initially clean Mo(100) after adsorption of 7.6 Br atoms per nm², removal of one surface atom as MoBr4(g), 0.79 nm^2 surface supercell by r2SCAN+rVV10 (remark: not checked against measurements; an upper bound; r2SCAN+rVV10's magnetism here may be an artefact) -> E_removal (easiest site found, any ligands from the surface) 8.61 eV
O-adsorbed NiSi(010) (21.3 atoms/nm² on the bare surface, Pnma setting with b shortest), removal of one surface atom as SiO(g), 1.13 nm^2 surface supercell by rev-vdW-DF2//r2SCAN+rVV10 (remark: not checked against measurements; a rebuilt layer, which a real surface needn't reach; an upper bound; the starting surface has a lower form) -> E_removal (easiest site found, any ligands from the surface) 6.74 eV
initially bare ZrN(100), after replacing 9.5 N per nm² by 2 O each, removal of one surface atom as NO(g), 0.84 nm^2 surface supercell by RPBE//r2SCAN+rVV10 (remark: not checked against measurements; a rebuilt layer, which a real surface needn't reach; an upper bound; the slab may be too thin) -> E_removal (easiest site found, any ligands from the surface) 10.71 eV
initially clean Ru(0001) after adsorption of 11.9 I atoms per nm², removal of one surface atom as RuI2(g), 0.76 nm^2 surface supercell by rev-vdW-DF2//r2SCAN+rVV10 (remark: not checked against measurements; a rebuilt layer, which a real surface needn't reach; an upper bound) -> E_removal (easiest site found, any ligands from the surface) 3.08 eV
diamond(100)-(2×1):H (one H on each dimer atom) with 4.0 HCl/nm² adsorbed, removal of one surface atom as CH2(g), 1.01 nm^2 surface supercell by RPBE//r2SCAN+rVV10 (remark: not checked against measurements; a rebuilt layer, which a real surface needn't reach; an upper bound) -> E_removal (easiest site found, any ligands from the surface) 5.13 eV
surface of amorphous HfO2, initially clean, with HCl adsorbed at an areal density of 7.5 nm⁻², removal of one surface atom as HfCl4(g), 1.20 nm^2 surface supercell by r2SCAN+rVV10 (remark: not checked against measurements; a rebuilt layer, which a real surface needn't reach; an upper bound; one patch of a glass that a learned potential made) -> E_removal (easiest site found, any ligands from the surface) 2.03 eV
Br-covered InP(110) at a coverage of 4.1 Br atoms/nm², starting from the clean surface, removal of one surface atom as InBr3(g), 1.47 nm^2 surface supercell by HSE06//r2SCAN+rVV10 (remark: not checked against measurements; a rebuilt layer, which a real surface needn't reach; an upper bound) -> E_removal (easiest site found, any ligands from the surface) 3.01 eV
clean CoSi2(111) (Si-Co-Si trilayer at the surface) after uptake of 12.8 Br/nm², removal of one surface atom as CoBr3(g), 1.10 nm^2 surface supercell by rev-vdW-DF2//r2SCAN+rVV10 (remark: not checked against measurements; a rebuilt layer, which a real surface needn't reach; an upper bound) -> E_removal (easiest site found, any ligands from the surface) 4.82 eV
clean (111) surface of Cu2O following HCl adsorption to a coverage of 9.7 molecules/nm², removal of one surface atom as H2O(g), 1.24 nm^2 surface supercell by RPBE//r2SCAN+rVV10 (remark: not checked against measurements; a rebuilt layer, which a real surface needn't reach; an upper bound) -> E_removal (easiest site found, any ligands from the surface) 0.21 eV
originally adsorbate-free (001) facet of anatase TiO2 after an uptake of 3.1 HF per nm², removal of one surface atom as H2O(g), 1.28 nm^2 surface supercell by RPBE//r2SCAN+rVV10 (remark: not checked against measurements; a rebuilt layer, which a real surface needn't reach; an upper bound; the starting surface has a lower form) -> E_removal (easiest site found, any ligands from the surface) 0.10 eV
initially bare GaAs(110), after adsorbing 13.3 F per nm², removal of one surface atom as AsF3(g), 1.35 nm² cell by RPBE//r2SCAN+rVV10 (remark: not checked against measurements; a rebuilt layer, which a real surface needn't reach; an upper bound) -> E_removal (easiest site found, any ligands from the surface) 1.75 eV
OH-terminated Si(111) face (OH:Si = 1:1 in the top layer) after 0.9 OH per nm² are replaced by F, removal of one surface atom as SiF(g), 1.15 nm^2 surface supercell by HSE06//r2SCAN+rVV10 (remark: not checked against measurements; an upper bound) -> E_removal (easiest site found, any ligands from the surface) 6.13 eV